{"formula": "bare W(110) surface", "case": "Cl atom (in AlCl2; bonded to Al, and to W of the surface) of the adsorbed product of the step AlCl3 → AlCl2* + Cl*, coverage 0.88 per nm²", "xc": "r2SCAN ΔSCF on r2SCAN+rVV10 geometries", "remark": "not checked against measurements; the product may have lower forms", "Cl 2p3/2 binding energy shift relative to Cl bonded to Al in gas-phase AlCl₃ (work function of the adsorbate-free surface added) [eV]": -2.98, "Cl 2p3/2 BE shift, initial-state part (adsorbate-free surface WF added, reference: Cl bonded to Al in gas-phase AlCl₃) [eV]": 0.09, "electronic relaxation part of the work-function-corrected chlorine 2p3/2 XPS shift vs. Cl attached to Al in AlCl₃ vapour (Φ of the adsorbate-free surface added) [eV]": -3.07}